Simulation summary

rev-vdW-DF2 on r2SCAN+rVV10 geometries predicts that the reaction Ge-Se + HCl → Ge-Cl + H-Se of one molecule with one Ge-Se bond in vitreous GeSe (cleavage of one 2.41 Å bond selected for a low-lying TS, attacked Ge coordinated to 1 Se and 3 Ge, departing Se to 2 Ge, bond angle 113° at that Se) (remark: not checked against measurements; a learned potential made the glass) has a pre-reaction complex (PRC) formation energy from the free gas molecule and the empty glass host of -0.56 eV.
r2SCAN on r2SCAN+rVV10 geometries gives the reaction Si-O + H2S → Si-SH + H-O of one molecule with one Si-O bond in vitreous Si2N2O (for one representative 1.61 Å Si–O bond, attacked Si coordinated by 1 O and 3 N, leaving O by 2 Si, Si–O–Si angle 163°) (remark: not checked against measurements; a learned potential made the glass; other bonds change too) a pre-reaction complex (PRC) formation energy from the free gas molecule and the empty glass host of 1.26 eV.
r2SCAN on r2SCAN+rVV10 geometries gives the reaction Si-C + CH3OH → Si-OCH3 + H-C of one molecule with one Si-C bond in Si40O40N18C10H14 model of amorphous SiOCN with 11 at.% hydrogen (one 1.98 Å Si–C bond selected for low transition-state and low product energies, attacked Si with 2 O, 1 N and 1 C neighbours, leaving C with 2 H and 2 Si neighbours at 97°, 109° and 140° to the bond) (remark: not checked against measurements; the glass is a bond-switching model) a pre-reaction complex (PRC) formation energy from the free gas molecule and the empty glass host of 0.68 eV.
rev-vdW-DF2 on r2SCAN+rVV10 geometries gives the reaction Hf-O + NH3 → Hf-NH2 + H-O of one molecule with one Hf-O bond in vitreous La2Hf2O7 (one typical bond, r(Hf–O) = 2.02 Å, CN(attacked Hf) = 6 O, CN(leaving O) = 2 Hf + 1 La, θ at O = 104°, 138° relative to the bond) (remark: not checked against measurements; a learned potential made the glass; other bonds change too; the search is unsure in glasses with a metal) a pre-reaction complex (PRC) formation energy from the free gas molecule and the empty glass host of 1.22 eV.
r2SCAN on r2SCAN+rVV10 geometries gives the reaction Ca-O + H2 → Ca-H + H-O of one molecule with one Ca-O bond in amorphous CaMgSi2O6 (at one 2.33 Å bond picked as typical, with the attacked Ca bonded to 8 O, and the leaving O to 1 Si, 1 Mg and 2 Ca at angles of 84°, 91° and 140° to the bond) (remark: not checked against measurements; a learned potential made the glass; the search is unsure in glasses with a metal) a pre-reaction complex (PRC) formation energy from the free gas molecule and the empty glass host of 0.65 eV.
r2SCAN on r2SCAN+rVV10 geometries predicts that the reaction Si-H + HBr → Si-Br + H2 of one molecule with one Si-H bond in hydrogenated amorphous SiC with 42 atomic percent hydrogen (simulated as Si40C44H60) (for a single site chosen for its low-energy transition state, bond length 1.5 Å, the Si under attack bound to 1 H and 3 C and the departing H to 1 Si) (remark: not checked against measurements; the glass is a bond-switching model) has a pre-reaction complex (PRC) formation energy from the free gas molecule and the empty glass host of 0.04 eV.
r2SCAN on r2SCAN+rVV10 geometries predicts that the reaction In-O + H2S → In-SH + H-O of one molecule with one In-O bond in amorphous InGaZnO4 (at one 2.19 Å bond picked as typical, with the attacked In bonded to 6 O, and the leaving O to 4 In at angles of 108°, 112° and 139° to the bond) (remark: not checked against measurements; a learned potential made the glass; other bonds change too; the search is unsure in glasses with a metal) has a pre-reaction complex (PRC) formation energy from the free gas molecule and the empty glass host of 2.77 eV.
rev-vdW-DF2 on r2SCAN+rVV10 geometries gives the reaction Si-CH3 + H2S → Si-SH + CH4 of one molecule with one Si-CH3 bond in organosilicate glass (SiCOH) with one methyl group to three Si (modelled as Si30C10O55H30) (at one 1.84 Å bond picked for a low product, with the attacked Si bonded to 3 O and 1 C, and the leaving C to 3 H and 1 Si at angles of 110°, 111° and 112° to the bond) (remark: not checked against measurements; the glass is a bond-switching model) a pre-reaction complex (PRC) formation energy from the free gas molecule and the empty glass host of -0.47 eV.
rev-vdW-DF2 on r2SCAN+rVV10 geometries predicts that the reaction Si-O + HCl → Si-Cl + H-O of one molecule with one Si-O bond in densified a-SiO2 (for one 1.64 Å Si–O bond chosen for its low-energy transition state, attacked Si coordinated by 4 O, leaving O by 2 Si, Si–O–Si angle 133°) (remark: not checked against measurements; the glass is a bond-switching model) has a pre-reaction complex (PRC) formation energy from the free gas molecule and the empty glass host of 0.14 eV.
rev-vdW-DF2 on r2SCAN+rVV10 geometries gives the reaction Si-O + CH3OH → Si-OCH3 + H-O of one molecule with one Si-O bond in organosilicate glass (SiCOH) with 25% of its bridges as Si-CH2-Si (Si32C16O48H32 model) (at a typical Si–O–Si linkage of 128°, breaking bond 1.62 Å, target Si bonded to 4 O, leaving O to 2 Si) (remark: not checked against measurements; the glass is a bond-switching model) a pre-reaction complex (PRC) formation energy from the free gas molecule and the empty glass host of -0.45 eV.
PBE0-D3(BJ) on r2SCAN+rVV10 geometries predicts that the reaction Si-C + HBr → Si-Br + H-C of one molecule with one Si-C bond in amorphous Si42C10O64 cell representing H-free SiOC with 9 at.% C (attack at Si with 2 O and 2 C nearest neighbors, breaking a typical 1.89 Å bond to C, which has 4 Si neighbors and bond angles of 82°, 112° and 120° with that bond) (remark: not checked against measurements; the glass is a bond-switching model) has a pre-reaction complex (PRC) formation energy from the free gas molecule and the empty glass host of -0.47 eV.
r2SCAN on r2SCAN+rVV10 geometries gives the reaction Zn-O + H2O → Zn-OH + H-O of one molecule with one Zn-O bond in amorphous ZnSnO3 (at one 1.98 Å bond picked for a low product, with the attacked Zn bonded to 5 O, and the leaving O to 2 Zn and 2 Sn at angles of 94°, 102° and 108° to the bond) (remark: not checked against measurements; a learned potential made the glass; the search is unsure in glasses with a metal) a pre-reaction complex (PRC) formation energy from the free gas molecule and the empty glass host of -0.28 eV.